DFT results

1. wurtzite GaN in #186, $\mathrm{V_{N}}$-$\mathrm{Be_{Ga}}$ complex, charge +1, spin 1/2, about C3v symmetry, nucleus: Ga with 4 N at 1.94 to 1.97 Å, 5.26 Å from the atom with the most spin, mean of 3 alike: DD-PBE0 on HSE06 geometries (remark: this charge is never the stable one) ⁶⁹Ga nuclear quadrupole coupling eQV_zz/h 4.77 MHz, Voronoi spin population of the atom 0.002 electrons
2. β-Ga2O3 in C2/m, Li on Ga's site next to Zn on Ga's site, charge 0, spin 1/2, on the Ga site with 4 O at a mean 1.84 Å and the Ga site with 4 O at a mean 1.84 Å, about C1 symmetry, nucleus: Ga with 6 O at 1.94 to 2.09 Å, 1.98 Å from the atom with the most spin: HSE ⁶⁹Ga nuclear quadrupole coupling eQV_zz/h 11.5 MHz, η 0.87, Voronoi spin population of the atom -0.005 electrons, s-orbital spin population in the atom's PAW sphere -0.003 electrons, local p-channel spin population (PAW-sphere projection) -0.005 electrons, d contribution to the site's PAW-sphere spin magnetisation 0.001 electrons